Calculated properties

Task: estimate the HSE06 result for AuNi<sub>7</sub> [Fm-3m, cubic] (remark: doubtful).
Answer: bulk modulus B<sub>0</sub> 158 GPa

Task: estimate the r²SCAN+D3(BJ) result for Hf3Se2 [I4/mmm].
Answer: lattice parameter along the a axis 3.539 angstrom, lattice constant c 16.80 angstrom, theoretical density 10.95 g/cm3, mean nearest-neighbour distance 2.736 angstrom and average distance between Se and its 5 nearest neighbours 2.736 angstrom

Q: What does GGA-PBEsol give for CdGa<sub>2</sub>O<sub>4</sub> [P-42m, tetragonal]?
A: The V/N is 14.0 Å³/atom.

Task: estimate the BEEF-vdW result for LaCuSb [P-6m2].
Answer: V/N 25.3 Å³/atom